First-principles data

Ba2IrNiZn6 (space group R-3m) was studied in HSE06 hybrid DFT, where its computed electronic band gap equals 0.00 eV.
tetragonal Sn₂Ca₄N(001) (space group I4₁/amd, #141) (14.3-Å-thick slab) was studied in HSE06 hybrid DFT, where its computed electronic band gap equals 0.00 eV.
An atomically thin sheet of monoclinic Bi₄Sb₂Se₄Te₅ (space group Cm, #8) (1 layer thick) was studied in TASK, where its computed electronic band gap equals 1.35 eV.
rhombohedral GaIrBa₂ (space group R3m, #160) was studied in r2SCAN meta-GGA, where its computed electronic band gap equals 0.00 eV.
A slab cut parallel to the (101) plane of CoNb₂ (around 10 Å in thickness) was studied in r2SCAN meta-GGA, where its computed electronic band gap equals 0.00 eV.
A (001)-oriented surface of orthorhombic strontium orthosilicate (Sr₂SiO₄) (space group Fddd, #70) (12.9-Å-thick slab) was studied in mTASK (remark: doubtful: the result may have an error that comes from the set-up or the analysis), where its computed electronic band gap equals 5.70 eV.
A (001)-oriented surface of tetragonal cadmium selenide (CdSe) (space group P4₂/mnm, #136) (4.3-Å-thick slab) was studied in HSE06 hybrid DFT, where its computed electronic band gap equals 3.20 eV. Measurements on bulk CdSe (α, P63mc) find a band gap of 1.74 eV (298 K).
Within DFT-LDA, SrTeF6 (space group C2/m) is found to have a computed electronic band gap of 4.31 eV.
Within SCAN, tetragonal Zn₄InMgCa (space group I4̄m2, #119) is found to have a computed electronic band gap of 0.00 eV.
A slab cut parallel to the (001) plane of platinum pernitride (PtN₂) (about 12 Å thick, with arsenic in place of the outermost nitrogen) was studied in r2SCAN meta-GGA (remark: doubtful: the gap is so narrow that the bands may be crossed or inverted), where its computed electronic band gap equals 0.13 eV.
tetragonal Ag₄BaAs₂(001) (space group P4₂/mnm, #136) (6.4-Å-thick slab) was studied in HSE06 hybrid DFT, where its computed electronic band gap equals 0.00 eV.
Within HSE06 hybrid DFT, orthorhombic WSi₂C₃(100) (space group Imm2, #44) (9.1-Å-thick slab) is found to have a computed electronic band gap of 0.00 eV.
Within HSE12s, tetragonal PdMnP(100) (space group P4/nmm, #129) (7.3-Å-thick slab) is found to have a computed electronic band gap of 0.00 eV.
Within r2SCAN+D3(BJ), orthorhombic TiSc₂O₅(001) (space group Cmcm, #63) (10.0-Å-thick slab) is found to have a computed electronic band gap of 3.89 eV.
Within r2SCAN meta-GGA, ZrPdAg (space group I4mm) is found to have a computed electronic band gap of 0.00 eV.
hexagonal Al₃ZnSc₃Si₂(101̄0) (space group P6̄2m, #189) (17.4-Å-thick slab) was studied in HISS, where its computed electronic band gap equals 0.00 eV.
orthorhombic ZnAu₂Pd₂ (space group Fmmm, #69) was studied in DFT (PBEsol), where its computed electronic band gap equals 0.00 eV.
A (001) film of Pb2RuBiO6 (about 8 Å thick (on the ordered crystal's own axes), with Sn for the outermost Pb) was studied in DFT (PBEsol), where its computed electronic band gap equals 0.00 eV.
Within r2SCAN+SOC, cubic In₂Ti₆N(111) (space group Fm3̄m, #225) (19.1-Å-thick slab) is found to have a computed electronic band gap of 0.00 eV.
tetragonal Nb₂TaO₆(001) (space group P4₂/mnm, #136) (17.5-Å-thick slab) was studied in HSE06 hybrid DFT, where its computed electronic band gap equals 0.00 eV.
Within HSE06 hybrid DFT, tetragonal In₅Ti₂Zr(100) (space group I4/mmm, #139) (6.4-Å-thick slab) is found to have a computed electronic band gap of 0.00 eV.
Within HSE06 hybrid DFT, a slab cut parallel to the (101̄1) plane of Al₂Ni₂Co (thickness: approx. 9 Å, indexing: ordered cell, substitution: Si for outermost Al) is found to have a computed electronic band gap of 0.00 eV.
Within MS1, AuAgPd2In (space group Cm) is found to have a computed electronic band gap of 0.00 eV.
Within DFT-LDA, orthorhombic CoZr₃Si₂(100) (space group Pnma, #62) (10.5-Å-thick slab) is found to have a computed electronic band gap of 0.00 eV.